DFT results

We ran PET-OMat-S (machine-learned potential) on LaZnPO in R-3m, no. 166 and found that its C44 is 46.75 GPa, its Poisson's ratio (Voigt–Reuss–Hill average) is 0.270, its v_L (polycrystal) is 5.300 km s⁻¹, its transverse sound velocity v_t of the polycrystalline aggregate is 2.976 km s⁻¹ and its Debye temperature derived from elastic moduli is 371.6 K.

When Sc₂S₂O₆ClF in Pm, no. 6 (on the lattice of Sc2Se2O6ClF) is calculated with GGA-PBEsol, the calculated band-gap energy is 3.37 eV.

When Cs₂AgAuTe₂ in P-6m2, no. 187 (-0.5% uniaxial strain along [0001]) is calculated with HSE, the cell volume per atom is 37.2 Å^3/atom.

We ran TM on Mn5Si in R32 and found that its net magnetization is 0.52 Bohr magnetons per atom.

We ran GGA-PBEsol on alpha-boron suboxide (at 6 GPa) and found that its lowest ω_opt(Γ) (< 0 if imaginary) is 375.7 cm⁻¹, its average lattice thermal conductivity at 300 K is 265.2 W/m-K, its in-plane (⊥ c) lattice thermal conductivity at 300 K is 291.2 W/m-K, its κ_L,c(300 K) is 213.2 W/m-K and its orientation-averaged phonon thermal conductivity at 300 K for isotopically pure material is 305.1 W/m-K.

When B3As2Sb in P3m1 is calculated with PET-OMAD-S (machine-learned potential), the C44 is 78.11 GPa, the Poisson's ratio (Voigt–Reuss–Hill average) is 0.204, the Vickers hardness H_V from an empirical formula is 13.32 GPa, the v_L (polycrystal) is 6.507 km s⁻¹, the transverse sound velocity v_t of the polycrystalline aggregate is 3.966 km s⁻¹ and the Debye temperature derived from elastic moduli is 528.8 K.

We ran r²SCAN on Ca₃PbF₈ in Pm-3m, no. 221 and found that its v_L (polycrystal) is 5.457 km s⁻¹, its transverse sound velocity v_t of the polycrystalline aggregate is 2.857 km s⁻¹ and its Debye temperature derived from elastic moduli is 390.6 K.

We ran DFT-LDA on HfCoNiSi₃ in R3m, no. 160 (-1% biaxial strain in the (0001) plane) and found that its density of electronic states g(E) within roughly 0.2 eV on either side of the Fermi level is 0.345 states/eV per atom, its strain energy is 2.573 meV atom⁻¹ and its mean biaxial stress (tension positive) is -2.708 GPa.

When Ag₅Sn in C2, no. 5 is calculated with r²SCAN, the lowest ω_opt(Γ) (< 0 if imaginary) is 63.97 cm⁻¹.

We ran r²SCAN on Pb₃ZnSTe₃ in R3m, no. 160 and found that its lowest ω_opt(Γ) (< 0 if imaginary) is -35.19 cm⁻¹.

When BeTe in P42/mnm (+2% uniaxial strain along [110], other dimensions held) is calculated with r²SCAN, the total (electronic + ionic) dielectric constant is 8.0.

We ran HSE12s on Ti2Nb2C3N in Cmmm and found that its cell volume per atom is 10.3 Å^3/atom.

We ran EAM (force field) on Ti₂AgCu in P4mm, no. 99 (remark: doubtful: it relaxed to a cell whose proportions differ from the given one's by over 8%) and found that its Hill shear modulus is 28.37 GPa, its Young's modulus (Voigt–Reuss–Hill average) is 77.54 GPa, its C11 is 106.0 GPa, its C12 is 84.83 GPa, its C13 is 97.28 GPa and its C33 is 115.4 GPa.

When BaSrPt₂Ga₂ in P-3m1, no. 164 is calculated with GGA-PBEsol, the product of resistivity and electron mean free path in the ab plane is 13.24 10⁻¹⁶ Ω m², the ρ_0 × λ (∥ c) is 38.57 10⁻¹⁶ Ω m², the Poisson's ratio (Voigt–Reuss–Hill average) is 0.379, the v_L (polycrystal) is 3.229 km s⁻¹, the transverse sound velocity v_t of the polycrystalline aggregate is 1.426 km s⁻¹ and the Debye temperature derived from elastic moduli is 165.3 K.

When BiSbTe₂I₂ in Pm, no. 6 is calculated with r2SCAN+D3(BJ), the highest Gamma-point phonon wavenumber of the calculated cell is 169.3 cm⁻¹ and the mixing energy relative to BiTeI and SbTeI in the P3m1 structure is -0.646 meV atom⁻¹.

When Ti₂CoPb in F-43m, no. 216 (on the lattice of Ti2CoAl) is calculated with WC, the density of electronic states g(E) within roughly 0.2 eV on either side of the Fermi level is 0.610 states/eV per atom, the average Fermi velocity is 1.625 10⁵ m/s, the spin polarization near the Fermi level is -10.02 % and the highest spin magnetic moment among all atomic sites is 1.078 μ_B.